Computed values

r²SCAN predicts that CaGd2Se4 in Fd-3m, No. 227 has a volume per atom of 31.4 Å³ per atom.
r²SCAN predicts that BaIr3Sn4 in P4/mmm, No. 123 has a volume per atom of 22.6 Å³ per atom.
r²SCAN gives IrZn6 in Cmmm, No. 65 a volume per atom of 14.8 Å³ per atom.
GGA-PBE predicts that BaYCuSe3 in Cmcm, No. 63 has a volume per atom of 26.2 Å³ per atom.
rev-vdW-DF2 gives Pd3S4Cl2 in C2/m a volume per atom of 20.2 Å³ per atom.
r2SCAN+U predicts that MgCoMnF6 in C2/m, No. 12 has a volume per atom of 11.9 Å³ per atom.
GGA-PBE predicts that Ta3Ru2IrB3 in Pmma, No. 51 has a volume per atom of 12.4 Å³ per atom.
r²SCAN gives Mn3BiSb2 in Cmcm, No. 63 a volume per atom of 22.5 Å³ per atom.